Simulation summary

Formula  Case  Functional  Remark  Result
aqueous cleavage of the Si-N bond of Si(NH2)-NH at a corner of the cage Si4(NH)6, whose other corners bear H (a cluster model of silicon nitride) by acid hydrolysis with H3O⁺  3 further explicit waters, etchant at 1 mol/L, associative path  ωB97M-V/SMD//B3LYP-D4  this method missed its lab check; ωB97M-V's Si-N barriers are far below those from measured etch rates  ΔG‡(25 °C, largest rise from reactants or any earlier minimum) 12.3 kJ/mol; log10 of the pseudo-first-order Eyring rate constant per bond in s⁻¹ at 25 °C and 1 mol/L etchant 10.6
Sc–O bond scission in Sc(OH)2(H2O)-OSc(OH)2(H2O), a molecular model of Sc2O3, via acidic hydrolysis with H3O⁺ in water  3 further explicit waters, etchant at 1 mol/L, hydrolysis  ωB97M-V/SMD//B3LYP-D4  this method missed its lab check; the metal has fewer neighbors than in many solids, so may react far more easily than its film; the metal may hold too few waters; ωB97M-V's barriers on metals are below measured ones; forms with a further bridge, which can be much lower, were left out  ΔG‡(25 °C, largest rise from reactants or any earlier minimum) 64.6 kJ/mol; log10 of the pseudo-first-order Eyring rate constant per bond in s⁻¹ at 25 °C and 1 mol/L etchant 1.5
the aqueous cleavage of the B-O bond of [B(OH)3-OSiH3]⁻ (a cluster model of borosilicate glass) by water (helped by H3PO4)  3 further explicit waters, etchant at 1 mol/L, dissociative path  ωB97M-V/SMD//B3LYP-D4  this method missed its lab check  ΔG‡(25 °C, largest rise from reactants or any earlier minimum) 41.4 kJ/mol; log10 of the pseudo-first-order Eyring rate constant per bond in s⁻¹ at 25 °C and 1 mol/L etchant 5.5
Si-H cleavage by OH⁻(aq) in SiH(SiH3)2-H (cluster model for Si)  4 further explicit waters, etchant at 1 mol/L, an alternative to the lowest path found, associative path  DLPNO-CCSD(T)/CBS//B3LYP-D4 plus ωB97M-V/SMD solvation  this method missed its lab check  ΔG‡(25 °C, largest rise from reactants or any earlier minimum) 86.8 kJ/mol
the aqueous cleavage of the Si-O bond of Si(OH)3-OSi(OH)3 (a cluster model of SiO2) by water (helped by F⁻)  3 further explicit waters, etchant at 1 mol/L, associative path  ωB97M-V/SMD//B3LYP-D4  this method missed its lab check  ΔG‡(25 °C, largest rise from reactants or any earlier minimum) 64.7 kJ/mol; log10 of the pseudo-first-order Eyring rate constant per bond in s⁻¹ at 25 °C and 1 mol/L etchant 1.5; log_10 of the per-bond second-order Eyring rate constant (M⁻¹ s⁻¹) at 25 °C in the dilute limit 2.6
Si-H scission by F⁻ (aq., SiH2(SiH3)-H cluster for Si)  3 further explicit waters, etchant at 1 mol/L, associative path  ωB97M-V/SMD//B3LYP-D4  this method missed its lab check  ΔG‡(25 °C, largest rise from reactants or any earlier minimum) 114.1 kJ/mol; log10 of the pseudo-first-order Eyring rate constant per bond in s⁻¹ at 25 °C and 1 mol/L etchant -7.2; log_10 of the per-bond second-order Eyring rate constant (M⁻¹ s⁻¹) at 25 °C in the dilute limit -7.2
HF2⁻ attack on a MoO2(OH)-OMoO2OH cluster representing MoO3 with Mo–O bond rupture in aqueous medium  3 further explicit waters, etchant at 1 mol/L, a path on which the metal first binds the new group  r2SCAN-D4/SMD//B3LYP-D4  this method missed its lab check; rough, as its top isn't a saddle; the metal has fewer neighbors than in many solids, so may react far more easily than its film; the metal may hold too few waters; ωB97M-V's barriers on metals are below measured ones; forms with a further bridge, which can be much lower, were left out  ΔG‡(25 °C, largest rise from reactants or any earlier minimum) 31.3 kJ/mol; log10 of the pseudo-first-order Eyring rate constant per bond in s⁻¹ at 25 °C and 1 mol/L etchant 7.3
SiGe cluster model Si(GeH3)2(SiH3)-H undergoing Si-H oxidation by H2O2 in water  3 further explicit waters, etchant at 1 mol/L, an alternative to the lowest path found, one-step oxidation  LC-ωPBE-D3(BJ)/SMD//B3LYP-D4  this method missed its lab check  ΔG‡(25 °C, largest rise from reactants or any earlier minimum) 201.3 kJ/mol
cleavage of the Si–N bond of the silicon nitride cluster model Si(NHSiH3)2(NH2)-NH2 by H3PO4 in aqueous solution  3 further explicit waters, etchant at 1 mol/L, associative path  LC-ωPBE-D3(BJ)/SMD//B3LYP-D4  this method missed its lab check; ωB97M-V's Si-N barriers are far below those from measured etch rates  ΔG‡(25 °C, largest rise from reactants or any earlier minimum) 20.4 kJ/mol; log10 of the pseudo-first-order Eyring rate constant per bond in s⁻¹ at 25 °C and 1 mol/L etchant 9.2
H2O2-mediated cleavage of the Zr–N bond in aqueous solution (O–O bond preserved, oxidised zirconium nitride surface modelled as a Zr(OH)3-NHZr(OH)3 cluster)  3 further explicit waters, etchant at 1 mol/L, a path on which the metal first binds the new group  LC-ωPBE-D3(BJ)/SMD//B3LYP-D4  this method missed its lab check; the metal has fewer neighbors than in many solids, so may react far more easily than its film; the metal may hold too few waters; ωB97M-V's barriers on metals are below measured ones; forms with a further bridge, which can be much lower, were left out  ΔG‡(25 °C, largest rise from reactants or any earlier minimum) 54.9 kJ/mol; log10 of the pseudo-first-order Eyring rate constant per bond in s⁻¹ at 25 °C and 1 mol/L etchant 3.2
HF2⁻ attack on a SiF3-OSi(OSiH3)3 cluster representing SiO2 with Si–O bond rupture in aqueous medium  3 further explicit waters, etchant at 1 mol/L, an alternative to the lowest path found, associative path  PBE0-D3(BJ)/SMD//B3LYP-D4  this method missed its lab check; rough, as a constrained structure stands in for a saddle  ΔG‡(25 °C, largest rise from reactants or any earlier minimum) 42.7 kJ/mol
aqueous cleavage of the Ge-H bond of GeH(GeH3)2-H (a cluster model of germanium) by OH⁻ with N(CH3)4⁺  3 further explicit waters, etchant at 1 mol/L, its parts already together, an alternative to the lowest path found, direct path with no adduct  r2SCAN-D4/SMD//B3LYP-D4  this method missed its lab check; ωB97M-V's barriers for Ge and SiGe are far above those from measured etch rates  ΔG‡(25 °C, largest rise from reactants or any earlier minimum) 113.4 kJ/mol
F⁻-induced Hf–N scission under aqueous conditions in the Hf(OH)3-NH2 cluster model of an oxidized hafnium nitride surface  3 further explicit waters, etchant at 1 mol/L, a path on which the metal first binds the new group  DLPNO-CCSD(T)/CBS//B3LYP-D4 plus ωB97M-V/SMD solvation  this method missed its lab check; the metal has fewer neighbors than in many solids, so may react far more easily than its film; the metal may hold too few waters; ωB97M-V's barriers on metals are below measured ones  ΔG‡(25 °C, largest rise from reactants or any earlier minimum) 48.7 kJ/mol; log10 of the pseudo-first-order Eyring rate constant per bond in s⁻¹ at 25 °C and 1 mol/L etchant 4.3
aqueous etch step in which HF cleaves the Si-O bond of SiF2-O in the ring cluster SiF2O(SiH2O) used to model strained SiO2  3 further explicit waters, etchant at 1 mol/L, a second alternative to the lowest path found, associative path  ωB97M-V/C-PCM//B3LYP-D4  this method missed its lab check; rough, as a constrained structure stands in for a saddle  ΔG‡(25 °C, largest rise from reactants or any earlier minimum) 39.4 kJ/mol
the aqueous cleavage of the Si-O bond of Si(CH(CH3)2)(OH)2-OSiH3 (a cluster model of a low-k film or a silane's monolayer) by HF with H3O⁺  3 further explicit waters, etchant at 1 mol/L, its parts already together, an alternative to the lowest path found, associative path  PBE0-D3(BJ)/SMD//B3LYP-D4  this method missed its lab check  ΔG‡(25 °C, largest rise from reactants or any earlier minimum) 75.6 kJ/mol
the aqueous oxidation of the Si-Si bond of SiH3-SiH3 (a cluster model of silicon) by HO2⁻  3 further explicit waters, etchant at 1 mol/L, multistep oxidation  r2SCAN-D4/SMD//B3LYP-D4  this method missed its lab check  ΔG‡(25 °C, largest rise from reactants or any earlier minimum) 31.7 kJ/mol; log10 of the pseudo-first-order Eyring rate constant per bond in s⁻¹ at 25 °C and 1 mol/L etchant 7.2
Si-Si bond oxidation by H2O2 in water (silicon cluster model Si(SiH3)2(OH)-SiH3)  6 further explicit waters, etchant at 1 mol/L, multistep oxidation  r2SCAN-D4/SMD//B3LYP-D4  this method missed its lab check  ΔG‡(25 °C, largest rise from reactants or any earlier minimum) 68.4 kJ/mol; log10 of the pseudo-first-order Eyring rate constant per bond in s⁻¹ at 25 °C and 1 mol/L etchant 0.8
the aqueous cleavage of the Si-O bond of Si(C3H7)(OH)2-OSiH3 (a cluster model of a low-k film or a silane's monolayer) by water  3 further explicit waters, in pure water, associative path  ωB97M-V/SMD//B3LYP-D4  this method missed its lab check  ΔG‡(25 °C, largest rise from reactants or any earlier minimum) 114.6 kJ/mol; common logarithm of the transition-state theory (TST) rate per bond per second in pure water at 25 °C -7.3
the aqueous cleavage of the Si-O bond of Si(OH)3-OSiH3 (a cluster model of SiO2) by F⁻  6 further explicit waters, etchant at 1 mol/L, associative path  ωB97M-V/C-PCM//B3LYP-D4  this method missed its lab check  ΔG‡(25 °C, largest rise from reactants or any earlier minimum) 58.2 kJ/mol; log10 of the pseudo-first-order Eyring rate constant per bond in s⁻¹ at 25 °C and 1 mol/L etchant 2.6
oxidation of the Si–H bond in the silicon cluster model SiH(SiH3)2–H by ClO⁻ in aqueous solution  3 further explicit waters, etchant at 1 mol/L, multistep oxidation  DLPNO-CCSD(T)/CBS//B3LYP-D4 plus ωB97M-V/SMD solvation  this method missed its lab check  ΔG‡(25 °C, largest rise from reactants or any earlier minimum) 92.9 kJ/mol; log10 of the pseudo-first-order Eyring rate constant per bond in s⁻¹ at 25 °C and 1 mol/L etchant -3.5
the aqueous cleavage of the Si-O bond of Si(C2H5)(OH)2-OSiH3 (a cluster model of a low-k film or a silane's monolayer) by HF2⁻  3 further explicit waters, etchant at 1 mol/L, associative path  PBE0-D3(BJ)/SMD//B3LYP-D4  this method missed its lab check; a lower path may exist  ΔG‡(25 °C, largest rise from reactants or any earlier minimum) 68.2 kJ/mol; log10 of the pseudo-first-order Eyring rate constant per bond in s⁻¹ at 25 °C and 1 mol/L etchant 0.8
HF2⁻ attack on a SiH2(OH)-SnH3 cluster representing SiGeSn with Si–Sn bond rupture in aqueous medium  3 further explicit waters, etchant at 1 mol/L, direct path with no adduct  ωB97M-V/SMD//B3LYP-D4  this method missed its lab check  ΔG‡(25 °C, largest rise from reactants or any earlier minimum) 57.5 kJ/mol; log10 of the pseudo-first-order Eyring rate constant per bond in s⁻¹ at 25 °C and 1 mol/L etchant 2.7; log_10 of the per-bond second-order Eyring rate constant (M⁻¹ s⁻¹) at 25 °C in the dilute limit 2.7
HF2⁻ attack on a Hf(OH)3-OHf(OH)3 cluster representing HfO2 with Hf–O bond rupture in aqueous medium  no further explicit waters, etchant at 1 mol/L, a path on which the metal first binds the new group  ωB97M-V/C-PCM//B3LYP-D4  this method missed its lab check; the metal has fewer neighbors than in many solids, so may react far more easily than its film; the metal may hold too few waters; with so few waters the separated reactants lie too high, so the etchant seems too reactive; ωB97M-V's barriers on metals are below measured ones; forms with a further bridge, which can be much lower, were left out  ΔG‡(25 °C, largest rise from reactants or any earlier minimum) 68.3 kJ/mol; log10 of the pseudo-first-order Eyring rate constant per bond in s⁻¹ at 25 °C and 1 mol/L etchant 0.8
the aqueous cleavage of the Si-Si bond of Si(SiH3)(CH3)(OH)-SiH3 (a cluster model of silicon with carbon) by water  3 further explicit waters, in pure water, an alternative to the lowest path found, direct path with no adduct  PBE0-D3(BJ)/SMD//B3LYP-D4  this method missed its lab check  ΔG‡(25 °C, largest rise from reactants or any earlier minimum) 109.8 kJ/mol